Calculations on MnAu2Ga (Fm-3m) with GGA-PBEsol yield a D(E) averaged from about 0.2 eV below to about 0.2 eV above EF of 0.403 states/eV per atom, a mean magnitude of the group velocity on the Fermi surface of 7.949 10⁵ m/s, a spin polarization near EF of -18.97 % and a maximum local spin moment of 3.843 μB.
With LDA, we obtain for V2SSeTe2 (R3m) (remark: doubtful: it includes the strain energy of another functional's geometry) a formation energy from the elements of -0.57 eV per atom.
Calculations on Ti2VAl2 (Amm2) with optB88-vdW yield a theoretical band gap of 0.00 eV.
Calculations on TaSb2 (Immm) with LDA yield a D(E) averaged from about 0.2 eV below to about 0.2 eV above EF of 0.858 states/eV per atom.
With HSE, we obtain for TiVAl2 (P4/mmm) a volume of 15.0 Å³/atom.
Calculations on Y2Rh3Al (R-3m) with r²SCAN yield a ρ of 7.999 g/cm³, an average distance from each atom to its closest neighbor of 2.644 Å, a lattice parameter a of 5.623 Å, a c of 11.68 Å and a mean bond length between the Y site and its 16 nearest neighbours of 3.171 Å.
Calculations on SrBeSbH (P3m1) (uniaxial strain ∥ [0001]: +3%, transverse dimensions constant) with LDA (remark: without LO-TO splitting) yield an ω_max(Γ) of 1461 1/cm.
Calculations on FrCsAgAlCl6 (F-43m) with GGA-PBEsol yield a K0 of 33 GPa.
With r²SCAN, we obtain for MgAg2Al2 (C2/m) (at 3 GPa) a softest optical mode frequency at q = 0 (negative if unstable) of 69.29 1/cm.
With GGA-PBEsol, we obtain for Hf2CAs (R3m) a formation energy from the elements of -0.99 eV per atom.
Calculations on SrTiPd2Al (I-4m2) with LAK yield a D(E) averaged from about 0.2 eV below to about 0.2 eV above EF of 1.133 states/eV per atom.
Calculations on HgSnSTe (C2/m) with r²SCAN yield a softest optical mode frequency at q = 0 (negative if unstable) of -42.13 1/cm.